Computed values

| crystal | system | functional | remark | ΔE_B(O 1s, initial state) with respect to the pristine-film O average [eV] | initial-state contribution to the O 1s binding energy shift, referenced to the same atom with no defect present [eV] |
|---|---|---|---|---|---|
| amorphous InGaZnO4 | O atom (bonded to 2 In, 1 Ga and 1 Zn; to 1 In, 1 Ga and 2 Zn without the defect; 2.81 Å from the defect) at interstitial H (charge -1; as H on metal; nearest metals In at 1.9 Å, In at 1.9 Å, Ga at 2.8 Å, Ga at 2.8 Å and Zn at 3.2 Å) | DFT-r2SCAN | not checked against measurements; a learned potential made the glass; usually not the lowest form at this charge; includes a lasting rearrangement of the glass; without the cell's charged background, about 0.2 eV higher per unit of positive charge; with the core hole its sign may differ | -0.20 | 0.06 |